When a substitutional Li impurity at the Ga site next to interstitial Li in α-gallium nitride (charge 0, spin 1/2, about Cs symmetry, nucleus: Ga with 4 N at 1.93 to 1.96 Å, 1.94 Å from the atom with the most spin) is calculated with DFT-HSE06 (remark: the isotropic part lacks core polarization), the isotropic hf interaction constant a of ⁶⁹Ga is -87.1 MHz and the axial hyperfine coupling constant b of ⁶⁹Ga (with A∥ = a + 2b) is -1.48 MHz.